DFT results

formula	system	functional	remark	result
the reaction CH3C(CH2)NC(CH3)NC(CH2)CH2* → CH3C(CH)NC(CH3)NC(CH2)CH2* + H* on Cu(111)	-	harmonic transition-state theory on optB88-vdW//rev-vdW-DF2	the same calculation in rev-vdW-DF2 missed its lab check on barriers	log10 of the forward rate constant in s⁻¹ (200 °C) 0.9; log10 of the forward rate constant in s⁻¹ (300 °C) 3.0; log10 of the forward rate constant in s⁻¹ (400 °C) 4.5; log10 of the backward rate constant in s⁻¹ (300 °C, per site at unit coverages) 6.9
dissociation step *COOH → *CO + *OH on the (110) facet of W	-	harmonic transition-state theory on optB88-vdW//rev-vdW-DF2	the same calculation in rev-vdW-DF2 missed its lab check on barriers	log10 of the forward rate constant in s⁻¹ (200 °C) 9.8; log10 of the forward rate constant in s⁻¹ (300 °C) 10.4; log10 of the forward rate constant in s⁻¹ (400 °C) 10.8; log10 of the backward rate constant in s⁻¹ (300 °C, per site at unit coverages) 0.0
surface reaction OH(ads) → H(ads) + O(ads) on Si-terminated CoSi2(111)	-	harmonic transition-state theory on rev-vdW-DF2	this method missed its lab check on barriers	log10 of the forward rate constant in s⁻¹ (200 °C) 3.2; log10 of the forward rate constant in s⁻¹ (300 °C) 4.7; log10 of the forward rate constant in s⁻¹ (400 °C) 5.8; log10 of the backward rate constant in s⁻¹ (300 °C, per site at unit coverages) 6.9
reaction CoCp(CO)* → Co(Cp)* + CO* on Al/Co-terminated CoAl(110)	-	harmonic transition-state theory on rev-vdW-DF2	this method missed its lab check on barriers	log10 of the forward rate constant in s⁻¹ (200 °C) 11.0; log10 of the forward rate constant in s⁻¹ (300 °C) 11.5; log10 of the forward rate constant in s⁻¹ (400 °C) 11.8; log10 of the backward rate constant in s⁻¹ (300 °C, per site at unit coverages) 7.4
NH3* + F* → NH2* + HF* step on the (211) surface of Rh	-	harmonic transition-state theory on RPBE//rev-vdW-DF2	a lower minimum lies just before the saddle	log10 of the forward rate constant in s⁻¹ (200 °C, per site at unit coverages) 5.8; log10 of the forward rate constant in s⁻¹ (300 °C, per site at unit coverages) 6.8; log10 of the forward rate constant in s⁻¹ (400 °C, per site at unit coverages) 7.6
reaction Ir(Me-amd)(CO)2* → Ir(CO)2* + Me-amd* on Al/Ir-terminated IrAl(110)	Me-amd: N,N'-dimethylacetamidinate	harmonic transition-state theory on r2SCAN+rVV10//rev-vdW-DF2	the same calculation in rev-vdW-DF2 missed its lab check on barriers	log10 of the forward rate constant in s⁻¹ (200 °C) 10.8; log10 of the forward rate constant in s⁻¹ (300 °C) 11.1; log10 of the forward rate constant in s⁻¹ (400 °C) 11.3; log10 of the backward rate constant in s⁻¹ (300 °C, per site at unit coverages) 6.1; log10 of the reaction probability per collision from the gas (300 °C) 0.0
reaction Al(acac)Cl* → Al(acac)* + Cl* on Al-terminated θ-CuAl2(001)	acac: acetylacetonate	harmonic transition-state theory on rev-vdW-DF2	this method missed its lab check on barriers; the surface itself rearranges	log10 of the forward rate constant in s⁻¹ (200 °C) 3.7; log10 of the forward rate constant in s⁻¹ (300 °C) 5.3; log10 of the forward rate constant in s⁻¹ (400 °C) 6.5; log10 of the backward rate constant in s⁻¹ (300 °C, per site at unit coverages) 11.2
reaction Ir(EtCp)* → Ir* + (EtCp)* on Ir(111)	-	harmonic transition-state theory on optB88-vdW//rev-vdW-DF2	the same calculation in rev-vdW-DF2 missed its lab check on barriers; the saddle has no imaginary mode on a rigid slab; DFT didn't follow the whole path	log10 of the forward rate constant in s⁻¹ (200 °C) -7.8; log10 of the forward rate constant in s⁻¹ (300 °C) -4.5; log10 of the forward rate constant in s⁻¹ (400 °C) -2.2; log10 of the backward rate constant in s⁻¹ (300 °C, per site at unit coverages) 3.3
the reaction Si(CH3)3(OH)* → Si(CH3)2(OH)* + CH3* on Mo(110)	-	harmonic transition-state theory on optB88-vdW//rev-vdW-DF2	the same calculation in rev-vdW-DF2 missed its lab check on barriers; the saddle is mainly another motion than the bond's breaking	log10 of the forward rate constant in s⁻¹ (200 °C) 3.4; log10 of the forward rate constant in s⁻¹ (300 °C) 4.7; log10 of the forward rate constant in s⁻¹ (400 °C) 5.7; log10 of the backward rate constant in s⁻¹ (300 °C, per site at unit coverages) -0.7; log10 of the reaction probability per collision from the gas (300 °C) -2.8
the reaction CHOH* → COH* + H* on Si-terminated IrSi(011) (axes b < a < c)	-	harmonic transition-state theory on rev-vdW-DF2	this method missed its lab check on barriers	log10 of the forward rate constant in s⁻¹ (200 °C) 1.9; log10 of the forward rate constant in s⁻¹ (300 °C) 3.9; log10 of the forward rate constant in s⁻¹ (400 °C) 5.3; log10 of the backward rate constant in s⁻¹ (300 °C, per site at unit coverages) 4.8
reaction HCl* → Cl* + H* on Si-terminated tetragonal MoSi2(112) precovered with 8.1 Cl per nm²	surface cell area 1.24 nm²	harmonic transition-state theory on RPBE//rev-vdW-DF2	the surface itself rearranges; the layer rearranges into a lower form than its reference; the layer has a lower arrangement that the search missed; counts from the reactant's rearranged layer; the top may be too high, as its layer is in a higher form than the reactant's; may include a further rebuilding of the surface	log10 of the forward rate constant in s⁻¹ (200 °C) -4.8; log10 of the forward rate constant in s⁻¹ (300 °C) -2.0; log10 of the forward rate constant in s⁻¹ (400 °C) -0.1
the reaction Al(C2H5)* + H* → Al* + C2H6* on Al-terminated Al3Ti(110)	-	harmonic transition-state theory on RPBE//rev-vdW-DF2	-	log10 of the forward rate constant in s⁻¹ (200 °C, per site at unit coverages) -5.0; log10 of the forward rate constant in s⁻¹ (300 °C, per site at unit coverages) -1.8; log10 of the forward rate constant in s⁻¹ (400 °C, per site at unit coverages) 0.4; log10 of the backward rate constant in s⁻¹ (300 °C, per site at unit coverages) -4.6
acac* + H2O* → Hacac* + OH* on Pt(111)	Hacac: acetylacetone (enol), acac: acetylacetonate	harmonic transition-state theory on optB88-vdW//rev-vdW-DF2	the same calculation in rev-vdW-DF2 missed its lab check on barriers	log10 of the forward rate constant in s⁻¹ (200 °C, per site at unit coverages) 7.6; log10 of the forward rate constant in s⁻¹ (300 °C, per site at unit coverages) 8.2; log10 of the forward rate constant in s⁻¹ (400 °C, per site at unit coverages) 8.6
Cl atom transfer from adsorbed SiH2Cl to the Si-terminated C54-TiSi2(111) surface, leaving SiH2*	-	harmonic transition-state theory on rev-vdW-DF2	this method missed its lab check on barriers	log10 of the forward rate constant in s⁻¹ (200 °C) 11.1; log10 of the forward rate constant in s⁻¹ (300 °C) 11.4; log10 of the forward rate constant in s⁻¹ (400 °C) 11.5; log10 of the backward rate constant in s⁻¹ (300 °C, per site at unit coverages) 11.3
the reaction Hf(HI)(NH)* → Hf(NH)* + HI* on Hf/N-terminated HfN(100)	-	harmonic transition-state theory on rev-vdW-DF2	this method missed its lab check on barriers; the program warned about an electronic state; freeing the products takes more than this barrier; a reactant or product has no intact minimum; further bonds break past the saddle	log10 of the forward rate constant in s⁻¹ (200 °C) 8.5; log10 of the forward rate constant in s⁻¹ (300 °C) 9.2; log10 of the forward rate constant in s⁻¹ (400 °C) 9.7
cleavage of iodine from surface-bound SiF3I, with SiF3 and I both staying adsorbed, on tetragonal WSi2(112) terminated by silicon	-	harmonic transition-state theory on r2SCAN+rVV10//rev-vdW-DF2	the same calculation in rev-vdW-DF2 missed its lab check on barriers	log10 of the forward rate constant in s⁻¹ (200 °C) 8.6; log10 of the forward rate constant in s⁻¹ (300 °C) 9.3; log10 of the forward rate constant in s⁻¹ (400 °C) 9.7; log10 of the backward rate constant in s⁻¹ (300 °C, per site at unit coverages) -4.7; log10 of the reaction probability per collision from the gas (300 °C) -3.7
conversion of the ring species cyclo[C(CHC)CHCHCHCH]* to cyclo[C(CHC)CCHCHCH]* with release of H* onto Ru(0001)	-	harmonic transition-state theory on optB88-vdW//rev-vdW-DF2	the same calculation in rev-vdW-DF2 missed its lab check on barriers	log10 of the forward rate constant in s⁻¹ (200 °C) 0.8; log10 of the forward rate constant in s⁻¹ (300 °C) 3.0; log10 of the forward rate constant in s⁻¹ (400 °C) 4.5; log10 of the backward rate constant in s⁻¹ (300 °C, per site at unit coverages) 7.9
C2H2* dissociation to CHC* and H* on NiSi(010) with mixed Ni/Si termination (indexed with b < a < c)	-	harmonic transition-state theory on optB88-vdW//rev-vdW-DF2	the same calculation in rev-vdW-DF2 missed its lab check on barriers	log10 of the forward rate constant in s⁻¹ (200 °C) -1.5; log10 of the forward rate constant in s⁻¹ (300 °C) 1.1; log10 of the forward rate constant in s⁻¹ (400 °C) 2.9; log10 of the backward rate constant in s⁻¹ (300 °C, per site at unit coverages) 5.7; log10 of the reaction probability per collision from the gas (300 °C) 0.0
loss of one H atom from adsorbed CH3CH2CH to the Ni(111) surface, leaving CH3CH2C* and H*	-	harmonic transition-state theory on rev-vdW-DF2	this method missed its lab check on barriers; the saddle is mainly another motion than the bond's breaking	log10 of the forward rate constant in s⁻¹ (200 °C) 12.0; log10 of the forward rate constant in s⁻¹ (300 °C) 12.2; log10 of the forward rate constant in s⁻¹ (400 °C) 12.3; log10 of the backward rate constant in s⁻¹ (300 °C, per site at unit coverages) 6.3
CH2CH(ads) → CH2C(ads) + H(ads) on TiSi(210) (Si termination, b < c < a setting)	-	harmonic transition-state theory on RPBE//rev-vdW-DF2	-	log10 of the forward rate constant in s⁻¹ (200 °C) 5.0; log10 of the forward rate constant in s⁻¹ (300 °C) 6.4; log10 of the forward rate constant in s⁻¹ (400 °C) 7.5; log10 of the backward rate constant in s⁻¹ (300 °C, per site at unit coverages) 8.8
decomposition of chemisorbed or physisorbed Al(C2H5)Cl to surface-bound Al(C2H5) and Cl on Al/Sc-terminated Al3Sc(111)	-	harmonic transition-state theory on rev-vdW-DF2	this method missed its lab check on barriers	log10 of the forward rate constant in s⁻¹ (200 °C) 10.5; log10 of the forward rate constant in s⁻¹ (300 °C) 10.9; log10 of the forward rate constant in s⁻¹ (400 °C) 11.2; log10 of the backward rate constant in s⁻¹ (300 °C, per site at unit coverages) 11.2
dissociation of adsorbed Ta(CH3)3Cl into Ta(CH3)3* and Cl* on Si-terminated TaSi2(10-12)	-	harmonic transition-state theory on r2SCAN+rVV10//rev-vdW-DF2	the same calculation in rev-vdW-DF2 missed its lab check on barriers	log10 of the forward rate constant in s⁻¹ (200 °C) 8.1; log10 of the forward rate constant in s⁻¹ (300 °C) 8.7; log10 of the forward rate constant in s⁻¹ (400 °C) 9.1
reaction CNH* → NH* + C* on Si-terminated ZrSi2(021) (axes c < a < b)	-	harmonic transition-state theory on rev-vdW-DF2	this method missed its lab check on barriers	log10 of the forward rate constant in s⁻¹ (200 °C) 4.5; log10 of the forward rate constant in s⁻¹ (300 °C) 6.1; log10 of the forward rate constant in s⁻¹ (400 °C) 7.1; log10 of the backward rate constant in s⁻¹ (300 °C, per site at unit coverages) -7.0
decomposition of surface-bound SiCl2CH3 to surface-bound CH3 and SiCl2 on silicon-terminated NbSi2(10-12)	-	harmonic transition-state theory on optB88-vdW//rev-vdW-DF2	the same calculation in rev-vdW-DF2 missed its lab check on barriers	log10 of the forward rate constant in s⁻¹ (200 °C) 0.7; log10 of the forward rate constant in s⁻¹ (300 °C) 2.7; log10 of the forward rate constant in s⁻¹ (400 °C) 4.1; log10 of the backward rate constant in s⁻¹ (300 °C, per site at unit coverages) 2.9
loss of chlorine from Al(CH3CH(CH2)CH3)2Cl* to form Al(CH3CH(CH2)CH3)2* and Cl* on aluminum-terminated RuAl(100)	-	harmonic transition-state theory on rev-vdW-DF2	this method missed its lab check on barriers	log10 of the forward rate constant in s⁻¹ (200 °C) 7.9; log10 of the forward rate constant in s⁻¹ (300 °C) 8.8; log10 of the forward rate constant in s⁻¹ (400 °C) 9.4; log10 of the backward rate constant in s⁻¹ (300 °C, per site at unit coverages) 12.1; log10 of the reaction probability per collision from the gas (300 °C) 0.0
dissociation of adsorbed MoO2(NH3)Cl into adsorbed MoO2(NH2)Cl and H on Mo/N-terminated β-Mo2N(001)	-	harmonic transition-state theory on RPBE//rev-vdW-DF2	-	log10 of the forward rate constant in s⁻¹ (200 °C) 5.7; log10 of the forward rate constant in s⁻¹ (300 °C) 6.8; log10 of the forward rate constant in s⁻¹ (400 °C) 7.6; log10 of the backward rate constant in s⁻¹ (300 °C, per site at unit coverages) -0.8
the reaction CH3N(C)CH3* → N(CH3)2* + C* on Al/Ni-terminated NiAl(110)	-	harmonic transition-state theory on rev-vdW-DF2	this method missed its lab check on barriers	log10 of the forward rate constant in s⁻¹ (200 °C) 2.4; log10 of the forward rate constant in s⁻¹ (300 °C) 4.0; log10 of the forward rate constant in s⁻¹ (400 °C) 5.2; log10 of the backward rate constant in s⁻¹ (300 °C, per site at unit coverages) 7.2
reaction CH2NC* → CH2* + CN* on Ru/Si-terminated CsCl-type RuSi(110)	-	harmonic transition-state theory on RPBE//rev-vdW-DF2	-	log10 of the forward rate constant in s⁻¹ (200 °C) 5.4; log10 of the forward rate constant in s⁻¹ (300 °C) 6.8; log10 of the forward rate constant in s⁻¹ (400 °C) 7.9; log10 of the backward rate constant in s⁻¹ (300 °C, per site at unit coverages) 8.4
loss of one H atom from adsorbed CH3N(CH)CHCN(CH3)CH3 to the Co(0001) surface, leaving CH3N(CH)CHCN(CH2)CH3* and H*	-	harmonic transition-state theory on r2SCAN+rVV10//rev-vdW-DF2	the same calculation in rev-vdW-DF2 missed its lab check on barriers; its magnetic state may differ from rev-vdW-DF2's	log10 of the forward rate constant in s⁻¹ (200 °C) 4.4; log10 of the forward rate constant in s⁻¹ (300 °C) 5.9; log10 of the forward rate constant in s⁻¹ (400 °C) 6.9; log10 of the backward rate constant in s⁻¹ (300 °C, per site at unit coverages) 3.7
elementary step acac* → CH3C(O)CHC(CH2)O* + H* on CoSi(100) terminated by both Co and Si	acac: acetylacetonate	harmonic transition-state theory on optB88-vdW//rev-vdW-DF2	the same calculation in rev-vdW-DF2 missed its lab check on barriers	log10 of the forward rate constant in s⁻¹ (200 °C) 6.1; log10 of the forward rate constant in s⁻¹ (300 °C) 7.2; log10 of the forward rate constant in s⁻¹ (400 °C) 8.0; log10 of the backward rate constant in s⁻¹ (300 °C, per site at unit coverages) 7.6
elementary step *SiCl3OC(CH3)(CHC(CH3)(O)) → *acac + *SiCl3 over Si-terminated RhSi(011) (MnP-type cell with b < a < c)	acac: acetylacetonate	harmonic transition-state theory on r2SCAN+rVV10//rev-vdW-DF2	the same calculation in rev-vdW-DF2 missed its lab check on barriers; a lower, chelated state may have been missed	log10 of the forward rate constant in s⁻¹ (200 °C) -4.5; log10 of the forward rate constant in s⁻¹ (300 °C) -1.3; log10 of the forward rate constant in s⁻¹ (400 °C) 0.9
Rh(CH2CHCH2)(CO)* → Rh(CH2CHCH2)* + CO* on Al/Rh-terminated RhAl(110)	-	harmonic transition-state theory on r2SCAN+rVV10//rev-vdW-DF2	the same calculation in rev-vdW-DF2 missed its lab check on barriers	log10 of the forward rate constant in s⁻¹ (200 °C) 6.1; log10 of the forward rate constant in s⁻¹ (300 °C) 7.2; log10 of the forward rate constant in s⁻¹ (400 °C) 8.0; log10 of the backward rate constant in s⁻¹ (300 °C, per site at unit coverages) 9.8